1. α-quartz silica, S_O–Ga_Si pair, charge +2, spin 1/2, about C1 symmetry, nucleus: S with 1 O at 1.58 Å and 1 Si at 2.35 Å, part of the defect and with the most spin: DD-PBE0 on HSE06 geometries (remark: the isotropic part lacks core polarization) isotropic component of the sulfur-33 hyperfine interaction 50.4 MHz, ³³S axial hyperfine coupling constant b (where A∥ = a + 2b) 83.2 MHz
2. amorphous Ga-Zn-O with Ga:Zn = 1:5, Zn atom (neighbours O at 1.90, 1.92, 1.92 and 2.03 Å; nearest metal Zn at 2.88 Å; 2.3 Å from the defect) at interstitial H (charge +1; as a hydroxyl; nearest metals Zn at 2.3 Å, Zn at 2.3 Å, Zn at 2.4 Å, Zn at 2.6 Å and Zn at 2.9 Å): HSE06 ΔSCF on r2SCAN geometries (remark: not checked against measurements; a learned potential made the glass; without the cell's charged background, about 0.2 eV higher per unit of positive charge) Zn 2p core-level binding energy shift relative to the Zn average in the defect-free film -0.23 eV
3. Si-Ge bond breaking by HF(aq) plus H3O⁺(aq) in SiGe modeled as a Si(GeH3)2(OH)-GeH3 cluster, 3 further explicit waters, etchant at 1 mol/L, its parts already together, associative path: ωB97M-V/SMD//B3LYP-D4 (remark: this method missed its lab check) Eel(product complex) − Eel(separated reactants) -138.2 kJ/mol
4. amorphous Al2O3 with a surface fluorine density of 7.2 nm⁻², surface Al atom (bonded to F and 4 O, and to Cl of the adsorbate; 1.9 Å below the adsorbate-free surface's top heavy atom) beside intact adsorbed SiHCl3, coverage 0.90 per nm²: PBEsol ΔSCF on r2SCAN+rVV10 geometries (remark: its lab check passed, but had no case like this; one small patch, and a learned potential made the glass; the surface is metastable, as it has a lower form; at best metastable, as a reacted form is lower) Al 2p3/2 relative binding energy (substrate line set to zero) 0.66 eV
5. reaction of gaseous Ru(CH2CHCH2)2(cod) with SiH2Cl2 to give Ru(CH2CHCH2)(cod)Cl and SiH2ClCH2CHCH2, cod: 1,5-cyclooctadiene: transition-state theory with Eckart tunneling on r2SCAN-D4//ωB97X-D3(BJ) (remark: not checked against measurements; part of the path wasn't followed, so the barrier may be higher) decadic logarithm of the reaction rate constant in cm³ per molecule per second at 100 °C in the high-pressure limit -33.8, decadic logarithm of the reaction rate constant in cm³ per molecule per second at 200 °C in the high-pressure limit -29.8, decadic logarithm of the reaction rate constant in cm³ per molecule per second at 300 °C in the high-pressure limit -27.2, decadic logarithm of the reaction rate constant in cm³ per molecule per second at 400 °C in the high-pressure limit -25.4
6. zinc-blende gallium arsenide, v_As–Se_As pair, net spin 1 μB at charge -1 and 0 μB at charge -2, in a metastable form at charge -1: HISS (remark: one charge is never the lowest (negative U); the same atoms are lower as another defect; it has rearranged away from the named sites; such values missed their lab check) luminescence band width at 0 K for capture of an electron by the defect with charge -1 0.19 eV, 0 K emission peak width (FWHM) for capture of a VBM hole by the -2 charge state 0.09 eV
7. cubic indium phosphide (space group F-43m, no. 216), Se_P–P_In pair, charge +1, C3v symmetry: RPBE at r2SCAN's lattice mean separation of the defect's phosphorus atom from 3 neighbouring phosphorus atoms in a cell of 64 lattice sites sampled at one k-point 2.272 Å
8. adsorption system of XeF2 on hydroxylated HfO2(001) (monoclinic phase), 7.6 bridging OH nm^-2, coverage 0.95 per nm², reacted: split into Xe (unbound) and 2 × F (on Hf), 2 Xe-F bonds opened: RPBE-D3//r2SCAN+rVV10 (remark: not checked against measurements; other products may be lower) ΔE_ads, reactive, from the gas phase (exothermic < 0) -1.25 eV
9. palladium monosilicide (space group Pnma, no. 62), rearranged defect that replaces one Si with N: RPBE + defect scattering theory (remark: not checked against measurements; less reliable, as a host atom has left its site; may depend on the cell's size) average residual resistivity per at.% over crystal directions, dilute limit 47.7 μΩ cm per at.%
10. amorphous In-Ga-Zn-O (In:Ga:Zn = 3:2:1), 36 In atoms, defect-free, quenched sample 3: r2SCAN with semicore states (remark: such values missed their lab check, which had only other elements; a learned potential made the glass) mean absolute ¹¹⁵In quadrupolar coupling constant C_Q over all sites 208 MHz, mean absolute value of C_Q (e²qQ/h) for ¹¹⁵In in the 13 InO5 polyhedra 222 MHz, mean absolute value of C_Q (e²qQ/h) for ¹¹⁵In in the 23 InO6 polyhedra 201 MHz
11. Y/Gd co-doped HfO2 (6.25/6.25 cat.%, antipolar o-phase, Pbca) with 3.12% of its O sites vacant for charge balance, stress-free, one quasi-random Hf28Y2Gd2O62 cell: r2SCAN+rVV10 (remark: not checked against measurements) shortest pseudocubic lattice parameter 5.056 Å, intermediate pseudocubic lattice parameter 5.112 Å, max(apc, bpc, cpc) 5.222 Å
12. GeH(OH)2-SiH3 + H2O + NH3 (aq), TS3 of Ge-Si hydrolysis, SiGe cluster model, 3 further explicit waters, etchant at 1 mol/L, associative path; at this point: H transfer: ωB97M-V/SMD//B3LYP-D4 IAO-derived charge of the germanium center 1.47 e, q_IAO(leaving Si) -0.02 e
13. amorphous Ga-Zn-O with Ga:Zn = 5:1, Ga atom (bonded to 4 O at 1.83 to 1.88 Å), defect-free, quenched sample 4: LAK on r2SCAN geometries (remark: such values missed their lab check; a learned potential made the glass) NQCC C_Q for Ga-71 -14.5 MHz
14. hafnium silicate (space group I41/amd, no. 141), Ti_Hf–P_Si pair, charge -3, spin 1, about C1 symmetry, nucleus: Si with 4 O at 1.60 to 1.63 Å, 3.49 Å from the atom with the most spin: r2SCAN on HSE06 geometries atomic spin population (Voronoi partitioning) 0.006 electrons
15. amorphous In-Ga-Zn oxide (In:Ga:Zn = 5:1:6), O atom (bonded to 2 In and 2 Zn; 2.86 Å from the defect) at an O vacancy with one H 3.2 Å away (charge -1; as H on metal; the missing O was bonded to 1 In, 1 Ga and 1 Zn; the metals nearest to the vacant site are In at 1.7 Å, In at 2.0 Å, In at 2.3 Å, Zn at 2.3 Å and Zn at 3.7 Å): r²SCAN (remark: not checked against measurements; a learned potential made the glass; the structure isn't a minimum in HSE06; metals trap two of the electrons, and in HSE06 such forms are almost never as stable as charge +1; without the cell's charged background, about 0.2 eV higher per unit of positive charge; with the core hole its sign may differ) O 1s binding energy shift without final-state effects, relative to the O average in the defect-free film -0.36 eV, initial-state O 1s core-level shift (CLS) from the same atom's binding energy in the pristine structure 0.13 eV
16. one Sb atom adsorbed on bare NiSi(010) (Pnma, b < a and b < c): rev-vdW-DF2 (remark: the same calculation in r2SCAN+rVV10 missed its lab check on barriers; probably depends on the cell's size; the thin slab distorts; the surface is metastable, as it has a lower form) activation energy for adatom hopping along the easiest direction 0.465 eV, hopping diffusion barrier along the second easiest direction 0.639 eV
17. wurtzite gallium nitride (space group P63mc, no. 186), F_i–Cd_Ga pair, in its lowest form at each charge: HSE (remark: not checked against measurements) change in defect formation energy at -1.5% volumetric strain under hydrostatic deformation, charge state -1, Fermi level at the VBM 312 meV, change in defect formation energy at +1.5% volumetric strain under hydrostatic deformation, charge state -1, Fermi level at the VBM -304 meV, formation enthalpy change of the defect in charge state -1 with -2% equibiaxial strain in the (001) plane, Fermi energy at the valence-band edge 557 meV, formation enthalpy change of the defect in charge state -1 with +2% equibiaxial strain in the (001) plane, Fermi energy at the valence-band edge -726 meV, change in defect formation energy at -1% strain under uniaxial stress along [100] for charge state -1, most favorable orientation, Fermi level at the VBM 48 meV, change in defect formation energy at +1% strain under uniaxial stress along [100] for charge state -1, most favorable orientation, Fermi level at the VBM -145 meV
18. the reaction TiCpCl3* → TiCl3* + (Cp)* on Al-terminated Al3Ti(110) precovered with 2.9 CH3CH(CH2)CH3 per nm², 1.4 nm² cell: r2SCAN+rVV10//rev-vdW-DF2 (remark: the same calculation in rev-vdW-DF2 missed its lab check on clean surfaces' barriers; the program warned about an electronic state; the barrier may be too high, as the path starts above the reactants' lowest state; the layer rearranges into a higher form than its reference, and a lower one may exist; the search may have missed a lower arrangement of the layer) intrinsic activation energy of the surface step, from the adsorbed reactant 1.79 eV
19. *SiI3N(CH3)2 → *N(CH3)2 + *SiI3 on the Si-terminated (110) facet of Mo5Si3: r2SCAN+rVV10//rev-vdW-DF2 (remark: not checked against measurements) energy change of the surface reaction, each species adsorbed on its own -1.51 eV
20. F-43m SiGe with [Mg_Si] = 1.5×10²¹ cm⁻³ (6.25% of Si sites), ordered alloy, periodic array of neutral dopants, at the undoped r2SCAN lattice, no spin-orbit coupling: TASK on r2SCAN geometries (remark: the same calculation in HSE06 missed its lab check) calculated bandgap shift upon doping, measured between the host-like band edges -0.270 eV
21. amorphous In-Ga-Zn-O (In:Ga:Zn = 2:3:1), In atom (with a share of the trapped electrons; neighbours O at 2.11, 2.14, 2.16 and 2.24 Å; nearest metal In at 2.75 Å; 4.32 Å from the defect) at interstitial H (charge -1; as a hydroxyl; nearest metals Ga at 2.5 Å, In at 2.7 Å, Ga at 2.9 Å, In at 2.9 Å and Ga at 3.1 Å): LAK ΔSCF on r2SCAN geometries (remark: not checked against measurements; a learned potential made the glass; metals trap two of the electrons, and in HSE06 such forms are almost never as stable as charge +1; without the cell's charged background, about 0.2 eV higher per unit of positive charge) In 3d core-level binding energy shift relative to the In average in the defect-free film -0.34 eV
22. trinickel silicide (space group Pm-3m, no. 221), Al impurity, rich limits set by the pure elements or spontaneous vacancies, ignoring other compounds: RPBE on r2SCAN geometries (remark: the same calculation in r2SCAN missed its lab check; this route is in doubt) activation energy for Ni-vacancy-mediated diffusion at equilibrium under Ni-rich conditions, referenced to the most stable site 3.48 eV, equilibrium activation energy for diffusion by the Ni vacancy mechanism, relative to its most stable site (Si-rich limit) 1.65 eV
23. amorphous-phase In2O3, O atom (bonded to 4 In; 2.73 Å from the defect) at an O vacancy (charge +2; the missing O was bonded to 3 In; nearest metals In at 2.2 Å, In at 2.4 Å, In at 2.6 Å, In at 3.0 Å and In at 3.4 Å): r²SCAN (remark: not checked against measurements; a learned potential made the glass; without the cell's charged background, about 0.2 eV higher per unit of positive charge; with the core hole its sign may differ) O 1s binding energy shift without final-state effects, relative to the O average in the defect-free film 0.43 eV, initial-state O 1s core-level shift (CLS) from the same atom's binding energy in the pristine structure 0.07 eV
24. SrO-terminated tetragonal SrTiO3(001), initially bare, with 0.8 O per nm² each replaced by 2 Cl, 1.21 nm² cell: r2SCAN+rVV10 initial-state mean Bader charge of the surface strontium atoms that go on to bond 1 added Cl 1.61 e, average Bader charge on surface Sr atoms with 1 added Cl, after surface modification 1.62 e, mean Sr–O back-bond length before modification, for back bonds that stay intact, surface Sr bonded to 1 of the added Cl 2.664 Å, mean bond distance from surface Sr carrying 1 added Cl to its back-bonded O neighbors, intact bonds, after modification 2.684 Å